First-principles data

Formula & Space group & System & Theory & Volume per atom [Å³ per atom] \\
\hline
Mg3SnSi2O8 & C2/m & - & DFT-PBEsol & 12 \\
trigonal Hg6S5Te & P31m & - & Stillinger-Weber (force field) & 26 \\
orthorhombic ordered HgGeSe0.5S0.5 & Pmm2 & - & DFT-PBEsol & 24 \\
CsRbBr2Cl4 & R-3m & - & DFT-HSE06 & 34 \\
tetragonal Br4CaRb2 & I4/mmm & - & rMS-RPBEl & 44 \\
monoclinic Al3In3Se2Te4 & Cm & biaxially strained by -1% in the (001) plane & HSE06+D3 & 32 \\
monoclinic ordered NiSe1.5S0.5 & C2/m & biaxially strained by +1.5% in the (010) plane & rev-vdW-DF2 & 18 \\
CuAgCdGeSe2Te2 & P1 & - & DFT-PBEsol & 27 \\
orthorhombic Ag3KS2Se2Zr & Cmm2 & - & DFT-HSE06 & 29 \\
tetragonal AlFe3Pt12 & P4/mmm & biaxially strained by +0.75% in the (001) plane & MACE-MPA-0 (machine-learned potential) & 15 \\
rhombohedral AuPt & R-3m & - & AM05 & 16 \\
monoclinic Al3CoTi4 & Cm & - & DFT-PBEsol & 15 \\